Simulation summary

crystal  case  method  remark  segregation energy from its most stable site in bulk Rh (negative if bound) [eV]
fluorine grain boundary diffusion in fcc rhodium at the Σ9 (221)[11̄0] symmetric tilt GB  -  PBEsol  the same calculation in r2SCAN missed its lab check  -1.27
Al migration along the Ti-terminated Rh(111)/TiN(111) coincidence interface  matched at 16:13 surface cells, rotated by 13.9°, TiN strained by -0.4% and -0.4%  PBEsol  the same calculation in r2SCAN missed its lab check; an idealized interface; metastable, as the host can rebuild around the defect  -0.03